Computed values

When BaPb₂O₃ (Immm) is calculated with GGA-PBEsol, the lowest optical phonon frequency at Γ (imaginary shown as negative) is -207.1 cm⁻¹. We ran WC on K2AlInTe4 (I-42m) and found that its E_form is -0.72 eV/atom. We ran GGA-PBEsol on Mg₂ScZn₆ (P6/mmm) and found that its second-order elastic constant C33 is 98.32 GPa, its second-order elastic constant C44 is 27.75 GPa, its ν_H is 0.287, its v_L (polycrystal) is 4.689 km/s, its shear sound speed (polycrystalline) is 2.564 km/s and its Θ_D (elastic) is 335.0 K. When TaVB4 (P6/mmm) is calculated with MS-B86bl, the volume per atom is 8.5 A^3/atom.